Calculated properties

Within PBEsol on HSE06 geometries, Ba on Hf's site next to Nb on Hf's site in monoclinic HfO2 (P21/c) (charge -2, spin 1/2, about C1 symmetry, nucleus: Nb with 7 O at 1.92 to 2.38 Å, part of the defect and with the most spin) (remark: not checked against measurements) is found to have a CQ(⁹³Nb) of -93.0 MHz.
A substitutional Nb atom in diamond (C) (charge 0, spin 1/2, about D2d symmetry, nucleus: Nb with 12 C at 1.89 to 2.59 Å, part of the defect and with the most spin) was studied in DD-PBE0 on HSE06 geometries (remark: not checked against measurements), where its CQ(⁹³Nb) equals -58.3 MHz.